PaSb2 (P4/nmm): calculated and measured properties

### Lattice constant a
| source | value | notes |
|---|---|---|
| r²SCAN | 4.331 Å | calculated |
| lab | 4.277 Å | ZrSiS type |

### Lattice constant c
| source | value | notes |
|---|---|---|
| r²SCAN | 8.766 Å | calculated |
| lab | 8.786 Å | ZrSiS type |